Computed values

1. AtTl in Fm3̄m: SOGGA (remark: doubtful) ε(0) 19.6
2. Cd₂Mg₂SSe₂Te in P1: r2SCAN average distance between S and its 4 nearest neighbours 2.527 Å
3. Cd₂HgS₂Te in P3m1: PET-OMat-S (machine-learned potential) V/N 29.6 Å3/atom
4. Al₂As₄In₅P₃ in R3m: HSE06 unit cell dimension a 4.167 Å, c-axis length 71.62 Å, volumetric mass density 4.722 g cm⁻³, mean nearest-neighbour (NN) spacing 2.516 Å, distance from phosphorus to the closest atom in its first coordination shell 2.362 Å, maximum first-shell P–neighbour separation r_max 2.569 Å